Computed values

formula; symmetry; method; average distance from the Ir site to its 12 nearest neighbors [Å]
monoclinic Co2IrPd; #11; PBEsol; 2.660
monoclinic TaIr6Ni2; #12; r2SCAN; 2.697
monoclinic FeIr4Ni2Pd; #6; r2SCAN; 2.668
monoclinic TaIr5; #12; r2SCAN; 2.750
monoclinic NbIr; #10; r2SCAN; 2.824